Simulation summary

crystal & space group & case & method & result \\
\hline
Mg3ZnAl & C2/m & (100) surface, 10.4 Å film & rev-vdW-DF2 & calculated E$_{gap}$ 0.00 eV \\
Hf$_3$SSe$_2$Te$_3$ & - & neutral Se$_\text{S}$ in a sheet, 36-atom cell & HSE06 & calculated occupied-unoccupied gap 0.098 eV \\